crystal	case	functional	remark	⁶⁹Ga isotropic hyperfine coupling constant [MHz]	smallest-magnitude principal component of the ⁶⁹Ga HFC tensor [MHz]	⁶⁹Ga hyperfine principal value (intermediate in magnitude) [MHz]	largest-magnitude principal value of the ⁶⁹Ga hyperfine tensor [MHz]
Ga2O3 in the amorphous phase	Ga atom (neighbours O at 1.81, 1.86, 1.87 and 1.89 Å; nearest metal Ga at 2.93 Å; 4.45 Å from the defect) at an O vacancy (charge +1; the missing O was bonded to 3 Ga; nearest metals Ga at 1.7 Å, Ga at 1.7 Å, Ga at 2.5 Å, Ga at 3.1 Å and Ga at 3.1 Å)	r2SCAN	not checked against measurements; a learned potential made the glass; this method's Ga and In couplings were 30 to 70% too small in two measured radicals; the isotropic part lacks core polarization; this form is never the stable one in HSE06	55.3	53.9	54.1	57.9
amorphous In-Ga-Zn-O (In:Ga:Zn = 1:3:2)	Ga atom (neighbours O at 1.82, 1.85, 1.94 and 1.94 Å; nearest metal Zn at 2.94 Å; 7.2 Å from the defect) at an O vacancy (charge +1; the missing O was bonded to 2 Ga and 1 Zn; nearest metals Zn at 2.0 Å, Ga at 2.3 Å, Ga at 2.4 Å, Ga at 3.0 Å and In at 3.4 Å)	r2SCAN	not checked against measurements; a learned potential made the glass; this method's Ga and In couplings were 30 to 70% too small in two measured radicals; the isotropic part lacks core polarization; this form is never the stable one in HSE06	50.5	48.8	48.9	53.9
amorphous InGaZnO4 of low density (5.53 g/cm³)	Ga atom (neighbours O at 1.84, 1.85 and 1.86 Å; nearest metal Zn at 3.15 Å; 1.89 Å from the defect) with the most spin in its sphere at an O vacancy (charge +1; the missing O was bonded to 2 In and 1 Ga; nearest metals Ga at 1.9 Å, In at 1.9 Å, In at 2.5 Å, Zn at 3.2 Å and In at 3.5 Å)	HSE06 on r2SCAN geometries	not checked against measurements; a learned potential made the glass; this method's Ga and In couplings were 30 to 70% too small in two measured radicals; the isotropic part lacks core polarization; this form is never the stable one in HSE06	1004	952	957	1103
amorphous Ga-Zn mixed oxide with a molar Ga-to-Zn ratio of 5:1	Ga atom (neighbours O at 1.85, 1.91 and 1.92 Å; nearest metal Zn at 2.86 Å; 1.73 Å from the defect) with the most spin in its sphere at an O vacancy holding two H (charge +1; as H2; the missing O was bonded to 3 Ga; nearest metals Ga at 1.7 Å, Ga at 2.6 Å, Ga at 2.8 Å, Ga at 2.9 Å and Ga at 3.4 Å)	LAK on r2SCAN geometries	not checked against measurements; a learned potential made the glass; the isotropic part lacks core polarization; this form is never the stable one in HSE06	4169	4081	4082	4343